DFT results

According to AM05, cubic Mg2C (Fm-3m, No. 225) (remark: without LO-TO splitting) has a highest Γ-point phonon frequency of 405 cm^-1.

At the PET-OMat-S (machine-learned potential) level, orthorhombic Ti4HfC2N3 (Imm2, No. 44) (-2% biaxial strain in the (001) plane) shows a cell volume per atom of 10 Å³/atom.